Computed values

| compound | space group | system | functional | result |
|---|---|---|---|---|
| TaNb$_{4}$Mo | Cmmm, No. 65 | -1% uniaxial strain along [100] | DFT-LDA | DOS within ~0.2 eV of E$_{F}$ 1.214 states/eV per atom |
| Sn3GeO8 | Immm | - | PET-OMat-S (machine-learned potential) | orientation-averaged phonon thermal conductivity at 300 K 19.86 W/(m·K); direction-averaged lattice contribution to the thermal conductivity at 300 K with every element isotopically pure 20.55 W/(m·K) |